r2SCAN+rVV10 gives Mo adatom on free-standing single-layer 1H-MoS<sub>2</sub> under 4% biaxial tensile strain, with one S vacancy in the top face and one in the bottom face as close as possible (at its energetically most favourable site) a vertical distance from the sheet midplane of 1.31 Å, a Mo Bader charge of 0.34 e, a μ_Mo (Hirshfeld) of 0.00 μ_B, a total spin moment M<sub>tot</sub> of 0 μ_B, a d<sub>min</sub>(Mo-Mo) of 2.40 Å and a minimum Mo–S distance of 2.67 Å.